First-principles data

Mn4Pt15Zn (P4/mmm) by r²SCAN → plasma energy 5.03 eV, r.m.s. Fermi speed 4.42 ×10⁵ m/s, resistivity–mean free path product (ρλ) 9.47 ×10⁻¹⁶ Ω m², smallest principal plasma frequency 4.71 eV, largest intraband plasma frequency 5.19 eV, ρ_0λ along the best axis 8.82 ×10⁻¹⁶ Ω m²
TaPtGa (P6₃/mmc, hexagonal) by r²SCAN → plasma energy 5.42 eV, r.m.s. Fermi speed 5.37 ×10⁵ m/s, resistivity–mean free path product (ρλ) 9.43 ×10⁻¹⁶ Ω m², smallest principal plasma frequency 3.96 eV, largest intraband plasma frequency 7.52 eV, ρ_0λ along the best axis 4.83 ×10⁻¹⁶ Ω m²
MgAlF₆ (Fm3̄m, cubic) by r²SCAN → plasma energy 1.57 eV, r.m.s. Fermi speed 1.43 ×10⁵ m/s, resistivity–mean free path product (ρλ) 29.3 ×10⁻¹⁶ Ω m², current spin polarisation P -100 %
La₂Rh₄PtSn₃ (P4̄m2, tetragonal) by r²SCAN → plasma energy 3.16 eV, r.m.s. Fermi speed 3.71 ×10⁵ m/s, resistivity–mean free path product (ρλ) 19.4 ×10⁻¹⁶ Ω m², smallest principal plasma frequency 1.96 eV, largest intraband plasma frequency 3.62 eV, ρ_0λ along the best axis 15.5 ×10⁻¹⁶ Ω m²
NbRhTe2 (P21/c) by r²SCAN+rVV10 → plasma energy 0.83 eV, r.m.s. Fermi speed 1.50 ×10⁵ m/s, resistivity–mean free path product (ρλ) 121 ×10⁻¹⁶ Ω m², smallest principal plasma frequency 0.75 eV, largest intraband plasma frequency 0.94 eV, ρ_0λ along the best axis 100 ×10⁻¹⁶ Ω m²
Pt₉InSn₂ (P4/mmm, tetragonal) by r²SCAN → plasma energy 2.51 eV, r.m.s. Fermi speed 3.07 ×10⁵ m/s, resistivity–mean free path product (ρλ) 26.0 ×10⁻¹⁶ Ω m², smallest principal plasma frequency 2.49 eV, largest intraband plasma frequency 2.56 eV, ρ_0λ along the best axis 25.9 ×10⁻¹⁶ Ω m²
MoCrB₂ (I4₁md, tetragonal) by r²SCAN → plasma energy 2.63 eV, r.m.s. Fermi speed 2.28 ×10⁵ m/s, resistivity–mean free path product (ρλ) 17.5 ×10⁻¹⁶ Ω m², smallest principal plasma frequency 2.59 eV, largest intraband plasma frequency 2.71 eV, ρ_0λ along the best axis 17.1 ×10⁻¹⁶ Ω m²
CaLa2InC (P4/mmm) by r²SCAN → plasma energy 3.16 eV, r.m.s. Fermi speed 3.24 ×10⁵ m/s, resistivity–mean free path product (ρλ) 17.1 ×10⁻¹⁶ Ω m², smallest principal plasma frequency 3.01 eV, largest intraband plasma frequency 3.23 eV, ρ_0λ along the best axis 17.0 ×10⁻¹⁶ Ω m²
Zr₃C₂ (C2/m, monoclinic) by r²SCAN → plasma energy 3.46 eV, r.m.s. Fermi speed 4.36 ×10⁵ m/s, resistivity–mean free path product (ρλ) 18.5 ×10⁻¹⁶ Ω m², smallest principal plasma frequency 2.79 eV, largest intraband plasma frequency 3.79 eV, ρ_0λ along the best axis 15.9 ×10⁻¹⁶ Ω m²
CaRhPdSn2 (P4/nmm) by r²SCAN → plasma energy 4.33 eV, r.m.s. Fermi speed 6.77 ×10⁵ m/s, resistivity–mean free path product (ρλ) 18.9 ×10⁻¹⁶ Ω m², smallest principal plasma frequency 3.32 eV, largest intraband plasma frequency 4.76 eV, ρ_0λ along the best axis 15.4 ×10⁻¹⁶ Ω m²
LaMgSn (P4/nmm, tetragonal) by r²SCAN → plasma energy 1.96 eV, r.m.s. Fermi speed 3.44 ×10⁵ m/s, resistivity–mean free path product (ρλ) 47.4 ×10⁻¹⁶ Ω m², smallest principal plasma frequency 1.91 eV, largest intraband plasma frequency 1.99 eV, ρ_0λ along the best axis 44.7 ×10⁻¹⁶ Ω m²
Hf2CoB2 (Cmmm) by r²SCAN → plasma energy 4.15 eV, r.m.s. Fermi speed 4.75 ×10⁵ m/s, resistivity–mean free path product (ρλ) 14.7 ×10⁻¹⁶ Ω m², smallest principal plasma frequency 3.27 eV, largest intraband plasma frequency 4.88 eV, ρ_0λ along the best axis 11.1 ×10⁻¹⁶ Ω m²